Simulation summary

Nb₃SnSe₆S₂, freestanding sheet by DFT-PBEsol (remark: doubtful: the cell and its end members may not have kept one structure) -> mixing energy relative to isostructural Nb₃SnS₈ and Nb₃SnSe₈ sheets 8.707 meV per atom